compound; symmetry; case; method; result
Cu4SrAs2; R-3m, No. 166; -3% biaxial strain parallel to (0001), zero out-of-plane strain; DFT-r2SCAN; "density of states within about 0.2 eV of the Fermi level 0.248 states/eV per atom; mean in-plane stress, positive in tension -8.450 GPa"
CuNi2Co2; R3m, No. 160; -; DFT-PBE; "density of states within about 0.2 eV of the Fermi level 1.018 states/eV per atom; spin polarisation near the Fermi level -67.67 %; largest spin moment on one atom 1.642 μB"
Pd3Fe2Mn; P2/m, No. 10; -; DFT-PBE; "density of states within about 0.2 eV of the Fermi level 0.612 states/eV per atom; spin polarisation near the Fermi level -51.35 %; largest spin moment on one atom 3.659 μB"
A15 Nb3Pb; Pm-3n; -; PW91; density of states within about 0.2 eV of the Fermi level 1.367 states/eV per atom
ordered NbSe0.5Te1.5; -; 2D form, uniaxially strained by +1.6% along a shortest lattice vector, transverse dimensions unchanged; PW91; density of states within about 0.2 eV of the Fermi level 0.832 states/eV per atom
α-Ti; P63/mmc; -; DFT (LDA); "density of states within about 0.2 eV of the Fermi level 1.135 states/eV per atom; mean Fermi velocity 2.628 10⁵ m/s"
ZrW3Si2Ge2; Pmm2; -; DFT-PBEsol; density of states within about 0.2 eV of the Fermi level 0.460 states/eV per atom
CuAgZr4; C2/m, No. 12; +2.25% axial strain in the [010] direction; DFT-PBEsol; "density of states within about 0.2 eV of the Fermi level 0.654 states/eV per atom; energy relative to the unstrained cell 3.005 meV/atom; uniaxial stress, positive in tension 2.232 GPa"